DFT results

r2SCAN shifted to the HSE06 gap + SOC gives PbBiO2I (space group Cmcm) a computed E_onset − Eg of 0.32 eV, a photon energy hν at the 10 per micron onset of direct absorption of 3.27 eV, a direct optical absorption coefficient α at λ = 589 nm of 0.00 per μm and an ideal PCE at 0.5 μm absorber thickness (direct transitions only) of 5.7 %. r2SCAN+rVV10 shifted to the HSE06 gap gives CsTlNbCl6 (space group No. 15) a computed E_onset − Eg of 0.10 eV, a photon energy hν at the 10 per micron onset of direct absorption of 4.16 eV, a direct optical absorption coefficient α at λ = 589 nm of 0.00 per μm and an ideal PCE at 0.5 μm absorber thickness (direct transitions only) of 8.9 %. r2SCAN+rVV10 shifted to the HSE06 gap gives PbOsCl6 (space group C2/c) a computed E_onset − Eg of 0.03 eV, a photon energy hν at the 10 per micron onset of direct absorption of 1.80 eV, a direct optical absorption coefficient α at λ = 589 nm of 0.088 per μm and an ideal PCE at 0.5 μm absorber thickness (direct transitions only) of 21.6 %. r2SCAN+rVV10 shifted to the HSE06 gap gives ZnBeTe2 (space group No. 31) a computed E_onset − Eg of 0.72 eV, a photon energy hν at the 10 per micron onset of direct absorption of 3.74 eV, a direct optical absorption coefficient α at λ = 589 nm of 0.00 per μm and an ideal PCE at 0.5 μm absorber thickness (direct transitions only) of 1.7 %. r2SCAN+rVV10 shifted to the HSE06 gap predicts that Ac4N2Te2Se (space group No. 12) has a computed E_onset − Eg of 0.42 eV, a photon energy hν at the 10 per micron onset of direct absorption of 3.31 eV, a direct optical absorption coefficient α at λ = 589 nm of 3.8 per μm and an ideal PCE at 0.5 μm absorber thickness (direct transitions only) of 18.1 %. r2SCAN+rVV10 shifted to the HSE06 gap predicts that Li3YTe3 (space group No. 148) has a computed E_onset − Eg of 0.47 eV, a photon energy hν at the 10 per micron onset of direct absorption of 3.21 eV, a direct optical absorption coefficient α at λ = 589 nm of 0.00 per μm and an ideal PCE at 0.5 μm absorber thickness (direct transitions only) of 3.9 %. r2SCAN+rVV10 shifted to the HSE06 gap gives C16H12N8S2 (space group No. 2) a computed E_onset − Eg of 0.04 eV, a photon energy hν at the 10 per micron onset of direct absorption of 2.82 eV, a direct optical absorption coefficient α at λ = 589 nm of 0.00 per μm and an ideal PCE at 0.5 μm absorber thickness (direct transitions only) of 4.3 %. r2SCAN+rVV10 shifted to the HSE06 gap predicts that MgSc2I6 (space group No. 12) has a computed E_onset − Eg of 0.03 eV, a photon energy hν at the 10 per micron onset of direct absorption of 0.53 eV, a direct optical absorption coefficient α at λ = 589 nm of 19 per μm and an ideal PCE at 0.5 μm absorber thickness (direct transitions only) of 10.8 %. r2SCAN+rVV10 shifted to the HSE06 gap gives Rb2SiTe2S (space group No. 2) a computed E_onset − Eg of 0.40 eV, a photon energy hν at the 10 per micron onset of direct absorption of 3.54 eV, a direct optical absorption coefficient α at λ = 589 nm of 0.00 per μm and an ideal PCE at 0.5 μm absorber thickness (direct transitions only) of 3.4 %. r2SCAN shifted to the HSE06 gap predicts that LiZn2GaSe4 (space group No. 121) has a computed E_onset − Eg of 0.07 eV, a photon energy hν at the 10 per micron onset of direct absorption of 3.71 eV, a direct optical absorption coefficient α at λ = 589 nm of 0.00 per μm and an ideal PCE at 0.5 μm absorber thickness (direct transitions only) of 6.8 %. r2SCAN shifted to the HSE06 gap gives Na7Ga2P5 (space group P21/m) a computed E_onset − Eg of 0.58 eV, a photon energy hν at the 10 per micron onset of direct absorption of 2.48 eV, a direct optical absorption coefficient α at λ = 589 nm of 1.2 per μm and an ideal PCE at 0.5 μm absorber thickness (direct transitions only) of 15.2 %. r2SCAN shifted to the HSE06 gap gives MgRhF6 (space group R-3) a computed E_onset − Eg of 0.13 eV, a photon energy hν at the 10 per micron onset of direct absorption of 2.32 eV, a direct optical absorption coefficient α at λ = 589 nm of 0.00 per μm and an ideal PCE at 0.5 μm absorber thickness (direct transitions only) of 7.1 %.